| compound | symmetry | method | conduction-electron plasma energy [eV] |
|---|---|---|---|
| hexagonal In3NbS2 | P-6m2, hexagonal | r²SCAN, from the optical spectrum | 6.03 |
| trigonal I2IrY2 | P-3m1, trigonal | r²SCAN+rVV10, from the optical spectrum | 2.58 |